Computed values

With PET-MAD-S 1.6 (machine-learned potential), we obtain for RhSi2 (Fm-3m) a formation enthalpy of -0.49 eV atom⁻¹.
With DFT (PBEsol), we obtain for BaBiO3 (barium bismuthate) (Pm-3m) an average DOS within approximately ±0.2 eV of the Fermi level of 0.162 states/eV per atom and a ΔE (vs. C2/m phase) of 32.49 meV/atom.
With DFT-LDA, we obtain for Hg3GeO4 (P1) (+1.5% biaxial strain in the (100) plane, other dimensions held) an electron band mass of 0.59 m_e.
With PBEsol+DMFT, we obtain for Ca2MgRh2 (Immm) a maximum PM-phase persistent d-shell moment of 0.047 μB, a largest instantaneous d-shell magnetic moment of 0.939 μB and a mass enhancement factor of 1.073.
With AM05, we obtain for Ni3GaC (Pm-3m) an average DOS within approximately ±0.2 eV of the Fermi level of 0.440 states/eV per atom.
With HSE06 hybrid DFT, we obtain for TiSiO4 (titanium orthosilicate) (P2_1) a calculated lowest direct bandgap of 5.443 eV.
Calculations on scheelite LuNbO4 (I41/a) (+2.4% biaxial strain in the (001) plane) with PBEsol0 yield a calculated lowest direct bandgap of 6.238 eV.
Calculations on Pt2Mo-type VNi2 (Immm) (+1.2% biaxial strain in the (001) plane) with r2SCAN meta-GGA yield an average DOS within approximately ±0.2 eV of the Fermi level of 0.861 states/eV per atom, an average band velocity magnitude at E_F of 3.498 10⁵ m/s, an energy difference ΔE with respect to the unstrained lattice of 4.479 meV/atom and a mean in-plane stress σ_∥ (positive = tensile) of 5.125 GPa.
Calculations on Ti3Co3Cu4 (P3m1) with EAM (force field) (remark: doubtful: it relaxed to a cell whose proportions differ from the given one's by over 8%) yield an incompressibility of 102 GPa.
Calculations on Ag2Co3Ti2 (R3m) with vdW-DF-cx (remark: doubtful: it includes the strain energy of another functional's geometry) yield a formation enthalpy of 0.19 eV atom⁻¹.
Calculations on SiAsH6F (R3m) with RS-DDH yield a calculated E_g of 7.69 eV.
With DFT (PBEsol), we obtain for SrAg3 (P63/mmc) a lowest zone-centre optic mode frequency (negative when imaginary) of 43.74 cm-1.
With HSE03, we obtain for LiPt2 (Fd-3m) (remark: doubtful) an average DOS within approximately ±0.2 eV of the Fermi level of 0.300 states/eV per atom.
Calculations on Al2Cd2MgCa (P-3m1) (on the lattice of CaMgZn2Al2) with r2SCAN meta-GGA yield an average DOS within approximately ±0.2 eV of the Fermi level of 0.305 states/eV per atom.
With DFT (PBEsol), we obtain for HfZr4N5 (I4/mmm) (+0.75% biaxial strain in the (110) plane) an average DOS within approximately ±0.2 eV of the Fermi level of 0.325 states/eV per atom, an energy difference ΔE with respect to the unstrained lattice of 2.498 meV/atom and a mean in-plane stress σ_∥ (positive = tensile) of 4.750 GPa.
With optB88-vdW, we obtain for HgMg3S4 (P-43m) a G_H of 18.02 GPa, an isotropic Young's modulus in the Voigt–Reuss–Hill (VRH) scheme of 48.89 GPa, a single-crystal elastic constant C11 of 69.80 GPa, a single-crystal elastic constant C12 of 50.08 GPa and a single-crystal elastic constant C44 of 26.98 GPa.
Calculations on Co2RhNi2Al5 (Amm2) with PET-OMat-S (machine-learned potential) yield a lowest zone-centre optic mode frequency (negative when imaginary) of 59.04 cm-1.
Calculations on TaNi7 (Fm-3m) (+1.5% uniaxial strain along [110]) with r2SCAN meta-GGA yield an average DOS within approximately ±0.2 eV of the Fermi level of 0.855 states/eV per atom.
Calculations on MnS (manganese sulfide) (P4_2/mnm) (at 10 GPa) with PBEsol+DMFT yield a maximum PM-phase persistent d-shell moment of 3.469 μB and a largest instantaneous d-shell magnetic moment of 3.676 μB.
Calculations on MnFe2In (P4/mmm) with DFT-LDA yield a net magnetization of 1.52 μ_B/atom.
Calculations on Sn3GeSe4 (R3m) with DFT (PBEsol) yield a V/N of 25.8 Å³ per atom.
With r2SCAN meta-GGA, we obtain for Pd4Cu5 (Immm) a V/N of 13.1 Å³ per atom.
Calculations on Ni3V (P6_3/mmc) with OFR2 (remark: doubtful: it includes the strain energy of another functional's geometry) yield a formation enthalpy of -0.24 eV atom⁻¹.
Calculations on ZrPbSi2O7 (C2) with r2SCAN meta-GGA yield an electron band mass of 1.10 m_e.